PBE+D3(BJ) run on MgCd2SnO4 (magnesium cadmium tin oxide) (Amm2, orthorhombic), [010] axis strained uniaxially by +1% finished: harmonic mean of the directional hole effective masses = 0.691 m_0, ΔE vs. the undeformed cell = -0.010 meV/atom, uniaxial stress σ (positive in tension) = 0.589 GPa
DFT-PBEsol run on TiWN (titanium tungsten nitride) (P3m1, trigonal) (remark: without LO-TO splitting) finished: highest-frequency Γ mode without LO–TO splitting = 612 cm⁻¹
DFT-PBEsol run on Ba3SrSn2O8 (barium strontium tin oxide) (Amm2, orthorhombic) (remark: doubtful) finished: harmonic mean of the directional hole effective masses = 1.417 m_0
PET-OMat-S (machine-learned potential) run on Na2HfMoO6 (sodium hafnium molybdenum oxide) (R3, rhombohedral) finished: volume per atom = 12.2 A^3/atom
DFT-PBEsol run on TaMo3C4 (tantalum molybdenum carbide) (Pm-3m, cubic) finished: volume per atom = 10.4 A^3/atom
PET-OMat-S (machine-learned potential) run on dibismuth triselenide, free-standing 2D crystal (remark: without LO-TO splitting) finished: highest-frequency Γ mode without LO–TO splitting = 174 cm⁻¹
DFT-PBEsol run on TaWN2 (tantalum tungsten nitride) (Pmm2, orthorhombic) finished: density of states N(E) averaged over approximately EF ± 0.4 eV = 0.388 states/eV per atom
r2SCAN0 run on VTaO4 (P-4m2) finished: magnetic moment per atom = 0.33 μB per atom